Calculated properties

crystal	symmetry	case	theory	remark	result
FePd2Pt2	I4/mmm	-	r2SCAN+SOC	-	mL(Fe) with spins along the c direction 0.059 Bohr magnetons; mL(Pd) with spins along the c direction 0.008 Bohr magnetons; mL(Pt) with spins along the c direction 0.058 Bohr magnetons; orbital contribution to the Fe magnetic moment with spins oriented along the a axis 0.065 Bohr magnetons; orbital contribution to the Pd magnetic moment with spins oriented along the a axis 0.003 Bohr magnetons; orbital contribution to the Pt magnetic moment with spins oriented along the a axis 0.079 Bohr magnetons
CuIrZn4	Cmcm	-	DFT-r2SCAN	-	EFG Vzz (Ir) -3.34 ×10²¹ V/m²; Ir quadrupolar asymmetry parameter ηQ 0.65; size of the Ir NMR quadrupolar coupling CQ 65.9 MHz; highest Ir NQR frequency 35.2 MHz
AuCl5K6	C2/m	Au-197 Mossbauer data	r2SCAN+rVV10	-	quadrupolar splitting for Au -0.03 mm/s; EFG Vzz (Au) -0.26 ×10²¹ V/m²; Au quadrupolar asymmetry parameter ηQ 0.25
ferroelectric orthorhombic hafnium oxide	-	Li-on-Hf substitution (Li(Hf)), Δμ at the growth limit of lowest defect ΔHf	r2SCAN with HSE06 band edges	-	defect formation enthalpy with the Fermi energy at midgap -0.14 eV
Ag2SnGeTe4	Fmm2	-	r2SCAN+rVV10	-	elastic stiffness constant C55 15.0 GPa
Al2AuCu5	Pbam	Au-197 Mossbauer data	DFT-r2SCAN	-	quadrupolar splitting for Au -0.99 mm/s; EFG Vzz (Au) -8.44 ×10²¹ V/m²; Au quadrupolar asymmetry parameter ηQ 0.83
half-Heusler niobium iron antimonide	-	-	revTPSS	-	calculated smallest direct gap 1.29 eV
B5CaF3O7	Cmc2_1	temp. 300 K	DFT-r2SCAN	-	lattice thermal conductivity along the a axis within a single 100 nm grain 2.5 W/(m K); lattice thermal conductivity along the b axis within a single 100 nm grain 1.6 W/(m K); κL along c in a single 100 nm grain 2.5 W/(m K)
Ba4CuRh	P2/m	-	r2SCAN+rVV10	-	worst-axis ρ0λ 58.9 ×10⁻¹⁶ Ω m²
NiOSSn	P-1	-	DFT-r2SCAN	-	modulus of the Ni atomic spin moment with SO coupling 1.29 Bohr magnetons
Ca2MgWO6	P21/c	Mg vacancy	r2SCAN with HSE06 band edges	further charges may be stable	trap level Et − Ev (2+/1-) 1.29 eV; trap depth Ec − Et (2+/1-) 3.56 eV
LuO4Y	Cm	p-type carriers	HSE06+SOC	-	absolute Seebeck coefficient S(T = 900 K) at doping level N = 1e+18 cm⁻³ 841 μV K⁻¹; absolute Seebeck coefficient S(T = 900 K) at doping level N = 1e+19 cm⁻³ 642 μV K⁻¹; absolute Seebeck coefficient S(T = 900 K) at doping level N = 1e+20 cm⁻³ 445 μV K⁻¹; absolute Seebeck coefficient S(T = 900 K) at doping level N = 1e+21 cm⁻³ 253 μV K⁻¹
CoCuZr6	I4/mmm	-	r2SCAN+SOC	-	anisotropy constant K -0.049 MJ/m³; magnetic anisotropy energy (MAE) -0.049 meV per magnetic atom
Cs2CeCl6	P-3m1	-	r2SCAN+SOC	The undoped crystal's own electrons and holes change the coefficient by 10 μV/K or more up to 10¹⁹ per cm³ at 900 K, and the second set's often at heavier doping and lower temperature too. Those values, of which some even have their sign reversed, hang on the gap, and on giving electrons and holes the same relaxation time. r2SCAN usually makes a gap too narrow. HSE06 gives these bands a gap of 3.09 eV; The electrons are so heavy that they may hop rather than move in bands, which the calculation assumes	intrinsic S at 900 K 1101 μV K⁻¹
alpha-calcium silicon nitride	-	N self-interstitial (N(i))	r2SCAN with HSE06 band edges	further charges may be stable	trap level Et − Ev (3+/1+) 0.54 eV
AgPtY2	P2_1/m	-	DFT-r2SCAN	-	EFG Vzz (Pt) -14.3 ×10²¹ V/m²; Pt quadrupolar asymmetry parameter ηQ 0.70
Cu2Ir	P-3m1	-	DFT-r2SCAN	-	EFG Vzz (Ir) 11.9 ×10²¹ V/m²; Ir quadrupolar asymmetry parameter ηQ 0.00; size of the Ir NMR quadrupolar coupling CQ 235 MHz; highest Ir NQR frequency 117 MHz
As2O6Sr	P-31m	W-on-As substitution (W(As)), Δμ at the growth limit of lowest defect ΔHf	r2SCAN with HSE06 band edges	further charges may be stable	defect formation energy at the valence band maximum (q = +1) -2.01 eV; defect formation energy at the valence band maximum (q = 0) 1.70 eV
Sr3Cr2NbO9	P-3m1	-	r2SCAN+U shifted to the HSE06 gap	-	index of refraction at 589 nm for light polarized perpendicular to the c-axis 1.73; refractive index for 589 nm light polarised parallel to the c-axis 1.90
CrTiSe4	P2/m	-	r2SCAN+SOC	-	anisotropy constant K 0.039 MJ/m³; magnetic anisotropy energy (MAE) 0.032 meV per magnetic atom
ordered BeSe0.5S0.5	P-4m2	-	DFT-r2SCAN	-	refractive index n⊥ for polarisation normal to c 2.297; refractive index for light polarized along the c axis 2.298
Au2Fr2Na	C2/c	-	DFT-r2SCAN	-	EFG Vzz (Au) -14.8 ×10²¹ V/m²; Au quadrupolar asymmetry parameter ηQ 0.62; size of the Au NMR quadrupolar coupling CQ 195 MHz; highest Au NQR frequency 104 MHz
ZrFe2B2	I4/mmm	-	r2SCAN+SOC	-	anisotropy constant K 0.82 MJ/m³; magnetic anisotropy energy (MAE) 0.14 meV per magnetic atom; magnetic anisotropy field HK 2.4 T; magnetic hardness parameter κ 1.17; theoretical maximum energy product 149 kJ/m³
Zr0.75Mo0.25 amorphous alloy	-	-	DFT-r2SCAN	a learned potential made the glass	modulus of elasticity 53.219 GPa
Ca2EuO8V2	R-3m	-	r2SCAN shifted to the HSE06 gap	-	direct absorption coefficient at 589 nm 13 per μm
Ag2AuSr3	Cmmm	Au-197 Mossbauer data	DFT-r2SCAN	-	quadrupolar splitting for Au -0.35 mm/s; EFG Vzz (Au) -2.92 ×10²¹ V/m²; Au quadrupolar asymmetry parameter ηQ 0.91
Cl12La7Tc	R-3	-	r2SCAN+rVV10	-	m* of holes parallel to the (001) plane 11 m₀; mh* along c 0.55 m₀
IrSc3Te2Zr3	P-62m	Ir-193 Mossbauer data	DFT-r2SCAN	-	quadrupolar splitting for Ir 4.43 mm/s; EFG Vzz (Ir) 28.8 ×10²¹ V/m²; Ir quadrupolar asymmetry parameter ηQ 0.00
ordered ZnTe0.8Se0.2	P3m1	p-type carriers	r2SCAN+SOC	The undoped crystal's own electrons and holes change the coefficient by 10 μV/K or more up to 10¹⁸ per cm³ at 900 K, and the second set's often at heavier doping and lower temperature too. Those values hang on the gap, and on giving electrons and holes the same relaxation time. r2SCAN usually makes a gap too narrow. HSE06 gives these bands a gap of 1.22 eV	largest ratio of power factor to scattering time at 300 K 2.4 ×10¹⁰ W/(m K² s); largest ratio of power factor to scattering time at 600 K 8.5 ×10¹⁰ W/(m K² s); largest ratio of power factor to scattering time at 900 K 17 ×10¹⁰ W/(m K² s)
SrCa2Pt7B2	R-3m	-	DFT-r2SCAN	-	EFG Vzz (B) -0.16 ×10²¹ V/m²; size of the B NMR quadrupolar coupling CQ 0.153 MHz; highest B NQR frequency 0.077 MHz
AlFeSc2	P4/mmm	-	DFT-r2SCAN	-	average spin moment per Fe atom including induced moments 1.24 Bohr magnetons
barium tellurite (BaTeO3)	P2_1/m	Ba self-interstitial (Ba(i)), Δμ at the growth limit of lowest defect ΔHf	r2SCAN with HSE06 band edges	further charges may be stable	defect formation energy at the valence band maximum (q = +2) -1.41 eV